Simulation summary

TiS (space group P63/mmc) by r2SCAN -> theoretical density 4.477 g/cm3, nearest-neighbor distance averaged over all atoms 2.476 angstrom, unit cell dimension a 3.266 angstrom, c-axis length 6.417 angstrom, mean S–neighbor distance (6 nearest neighbors) 2.476 angstrom [measured: density = 4.46 g/cm³, a = 3.299, c = 6.38 Å (NiAs type, 298 K)]
ScIr3B2 (space group P6/mmm) by mBEEF -> N(E) within ~0.4 eV of E_F 0.335 states/eV per atom